DFT results

- α-cristobalite SiO2(101) with 4.9 single silanols per nm², reaction O-InMe2* + O3 → O-InMe(OOOMe)* (oxidant's insertion; following O-H* + InMe3 → O-InMe2* + CH4; the grafted In is bonded to one O and one OH of the surface), 1.63 nm² cell: r2SCAN+rVV10 (remark: not checked against measurements) E(product) − E(separated reactants) -2.71 eV, energy change from the separated reactants to the product, at the best site located -3.04 eV
- aqueous cleavage of the Si-O bond of Si(OH)2(O⁻)-OSiH3 (a cluster model of SiO2 in an alkali) by OH⁻, explicit solvation by 3 further H2O, 1 mol dm⁻³ etchant, by an associative mechanism: DLPNO-CCSD(T)/CBS//B3LYP-D4 plus ωB97M-V/SMD solvation (remark: this method missed its lab check; continuum solvation is poor at so high a charge) ΔG of the reactant complex vs. separated reactants (25 °C) 3.1 kJ mol⁻¹, first transition-state free energy referenced to the reactants at infinite separation (silicon–oxygen bond formation, 25 °C) 61.3 kJ mol⁻¹, Gibbs free energy change for forming the intermediate adduct from the separated reactants at 25 °C 44.4 kJ mol⁻¹, Gibbs free energy of TS2 (Si–O bond cleavage) relative to the separated reactants at 25 °C 43.8 kJ mol⁻¹, Gibbs free energy of the product complex relative to the separated reactants at 25 °C -6.4 kJ mol⁻¹
- aqueous oxidation of the Si-Si bond of Si(SiH3)(OH)2-SiH3 (a cluster model of silicon) by H2O2 with F⁻, nonconcerted oxidation, 3 additional explicit H₂O, 1 M preformed etchant complex: LC-ωPBE-D3(BJ)/SMD//B3LYP-D4 (remark: this method missed its lab check) activation free energy at 25 °C (largest rise from the reactants or any earlier minimum) 79.1 kJ mol⁻¹, base-10 logarithm of the per-bond Eyring rate in s⁻¹ at 25 °C and a pre-associated etchant concentration of 1 mol L⁻¹ -1.1
- amorphous InGaZnO4, O atom (of a hydroxyl; neighbours Ga at 1.88 Å (which has 4 O), Zn at 2.09 Å (5 O), Zn at 2.25 Å (5 O); H at 0.974 Å; 0.97 Å from the defect) at interstitial H (charge +1; as a hydroxyl; nearest metals Ga at 2.4 Å, Zn at 2.5 Å, Zn at 2.7 Å, Zn at 2.8 Å and Ga at 3.0 Å): r2SCAN with a full core hole (remark: such values missed their lab check; a learned potential made the glass) shift in the O K-edge absorption threshold with respect to the same atom without the defect 2.36 eV, O K-edge XAS centroid shift vs. the same atom in the defect-free structure 0.68 eV
- β-Si3N4(0001) with 6.0 NH2 and 6.0 NH per nm², etch step (*N)2(*NH)SiF + ClF3(g) → (*N)2SiF2 + *NH(ClF2) (ClF3 breaking the Si-N back bond (to *NH)), 1.50 nm² cell: r2SCAN+rVV10 equilibrium length of the newly formed Si-F bond in the optimized product structure 1.66 Å, equilibrium length of the newly formed N-Cl bond in the optimized product structure 1.68 Å
- the gas-phase protolysis Ru(EtCp)(dmpd) + HCOOH → Ru(EtCp)(HCOO) + Hdmpd, Hdmpd: 2,4-dimethyl-1,3-pentadiene, dmpd: 2,4-dimethylpentadienyl: ωB97M-V//ωB97X-D3(BJ) (remark: this method missed its lab check on activation energies; the saddle lies below the separated products; part of the path wasn't followed, so the barrier may be higher) enthalpy of the singlet transition state relative to the separated reactants at 298 K 65.1 kJ mol⁻¹
- interface between SiO₂ and Si(111) in model 2, Si dangling bond (backed by three Si, a centre of the Pb family) near the interface, 1.6 Å deep in Si, measured from interface 1: HSE06 (remark: one site in one model) net spin magnetic moment in charge state +1 0.00 μ_B, d(Si–Si), shortest bond of the Si atom, q = +1 2.315 Å, IAO charge of the Si atom, charge state +1 0.28 e
- CH + Cl⁻ channel of DEA to gaseous CHCl: PBE0-D3(BJ)//ωB97X-D3(BJ) (remark: not checked against measurements; a ground state's spin is unsure) thermodynamic threshold (T = 0 K) 0.60 eV
- gaseous CoI(CO)2, name: dicarbonyliodocobalt: r2SCAN-D4//ωB97X-D3(BJ) (remark: not checked against measurements) AEA 2.29 eV
- decomposition of adsorbed CHCCC to adsorbed CHC and adsorbed C2 on the Ru(0001) surface: optB88-vdW//rev-vdW-DF2 (remark: the same calculation in rev-vdW-DF2 missed its lab check) barrier height from the adsorbed reactant to the transition state 1.34 eV
- (9̄ 16 7̄)/(1̄ 1 0) asymmetric tilt grain boundary with a 25.9° misorientation about [111] in fcc Cu: LAK + Landauer transport (remark: the same calculation in r2SCAN missed its lab check; a form of nearly equal energy has another resistance) AR 0.178 fΩ m², mean probability of electron backscattering into the (9̄ 16 7̄) grain for incidence from that grain 15.3 %, mean probability of electron backscattering into the (1̄ 1 0) grain for incidence from that grain 18.7 %, Landauer conductance per unit area 0.9530 ×10¹⁵ S/m²
- Ir(111) with a top layer of composition Ir0.75Ru0.25: PBEsol (remark: the added element's arrangement is assumed) electron work function 5.5 eV
- N on C's site with added H near the interface of SiO2 on 4H-SiC(11-20), 2.4 Å on the 4H-SiC side of interface 1: HSE06 (remark: one site in one model; a metastable level; the passivant doesn't stay bonded at the defect; its depth differs with its charge; this method missed its lab check) +2/+1 CTL referenced to the 4H-SiC VBM 0.77 eV
- SiO₂/GaN (polar faces), Ga atom (bonded to 3 N at 1.93 to 1.94 Å and 1 O at 1.94 Å; 0.9 Å into the GaN from the interface at the Ga face (0001) of GaN) in a stack: HSE06 ΔSCF (remark: atoms' shifts narrowly missed their lab check; one small model of the interface) Ga 2p CLS vs. mean BE inside GaN 0.33 eV
- bcc Mo(110) / 4 atomic planes of fcc Ir(111) / bcc Mo(110) junction, layers given from bottom to top, coincidence supercell of 14:15:14 surface cells, strain ≤ 1.5%, close-packed directions rotated by 11° then 11° from one crystal to the next: PBEsol (remark: the same calculation in r2SCAN missed its lab check; an idealized interface) work of adhesion between the Ir and the upper Mo 5.39 J/m²
- dissociative electron ionisation of an isolated IrO₂Br₂ molecule giving neutral IrOBr₂, O⁺ and 2 outgoing electrons: B2GP-PLYP-D3(BJ)//ωB97X-D3(BJ) (remark: not checked against measurements; spin-contaminated) thermodynamic threshold (T = 0 K) 16.82 eV